tetragonal CuAl<sub>2</sub>O<sub>4</sub> in No. 141, Fe-on-Al substitution, 1 out of 8 by HSE06 → total magnetization of the cell 5 μ_B, largest single-site spin moment (m<sub>max</sub>) 1.033 μ_B, DOS within ~0.4 eV of E<sub>F</sub> 0.001 states/eV per atom